crystal & case & functional & remark & result \\
\hline
SiH(OH)-Si bond along an edge of a ten-atom silicon cage with H caps, as on Si(100), under aqueous H$_2$O$_2$/F⁻ oxidation & 3 extra waters included explicitly, relative to the preassociated etchant at 1 M, multistep oxidation path & ωB97M-V/SMD//B3LYP-D4 & this method missed its lab check; the change with temperature is unreliable & free energy of activation ΔG$_{act}$ (80 °C, max. rise from reactants or any prior minimum) 70.0 kJ mol⁻¹; lg(k/s⁻¹) per bond from Eyring theory at 80 °C and c(preassociated etchant) = 1 mol/L 2.5 \\
reaction GeH$_2$(GeH$_3$)-GeH$_3$ + HF$_2$⁻ (Ge-Ge cleavage, aqueous, Ge cluster model) & with 1 more explicit water and 1 M etchant, direct path bypassing any adduct & ωB97M-V/SMD//B3LYP-D4 & this method missed its lab check; the change with temperature is unreliable; a lower path may exist; with so few waters the barrier may be far off; ωB97M-V's barriers for Ge and SiGe are far above those from measured etch rates & free energy of activation ΔG$_{act}$ (80 °C, max. rise from reactants or any prior minimum) 148.8 kJ mol⁻¹; per-bond log10 TST rate (rate in s⁻¹) for 1 M etchant at T = 80 °C -9.1 \\
the aqueous oxidation of the Si-C bond of Si(OH)2F-CH2SiH3 (a cluster model of SiC or SiCO) by HO2⁻ & 3 further explicit waters, etchant at 1 mol/L, multistep oxidation & ωB97M-V/SMD//B3LYP-D4 & this method missed its lab check; the change with temperature is unreliable; probably too high, as this functional overestimates saddles with a long O-O bond & free energy of activation ΔG$_{act}$ (80 °C, max. rise from reactants or any prior minimum) 128.3 kJ mol⁻¹; per-bond log10 TST rate (rate in s⁻¹) for 1 M etchant at T = 80 °C -6.1 \\
aqueous cleavage of the Si-O bond of Si-OH at a corner of the cube Si8O12, whose other corners bear H (a cluster model of SiO2) by HF2⁻ & associative pathway, 3 additional explicit waters, etchant concentration 1 mol/L & ωB97M-V/SMD//B3LYP-D4 & this method missed its lab check; the change with temperature is unreliable & free energy of activation ΔG$_{act}$ (80 °C, max. rise from reactants or any prior minimum) 69.6 kJ mol⁻¹; per-bond log10 TST rate (rate in s⁻¹) for 1 M etchant at T = 80 °C 2.6 \\
cluster-model (Si10, H-capped, (111)-like) corner SiF-Si bond under oxidation by H$_2$O$_2$ with HF in aqueous solution & 3 extra waters included explicitly, relative to the preassociated etchant at 1 M, multistep oxidation path & ωB97M-V/SMD//B3LYP-D4 & this method missed its lab check; the change with temperature is unreliable & free energy of activation ΔG$_{act}$ (80 °C, max. rise from reactants or any prior minimum) 96.1 kJ mol⁻¹; lg(k/s⁻¹) per bond from Eyring theory at 80 °C and c(preassociated etchant) = 1 mol/L -1.4 \\
Si-Si oxidation in Si(SiH$_3$)$_3$-SiH$_3$ (Si cluster model) by aqueous H$_2$O$_2$ + NH$_3$ & 3 extra waters included explicitly, relative to the preassociated etchant at 1 M, multistep oxidation path & ωB97M-V/SMD//B3LYP-D4 & this method missed its lab check; the change with temperature is unreliable & free energy of activation ΔG$_{act}$ (80 °C, max. rise from reactants or any prior minimum) 86.6 kJ mol⁻¹; lg(k/s⁻¹) per bond from Eyring theory at 80 °C and c(preassociated etchant) = 1 mol/L 0.1 \\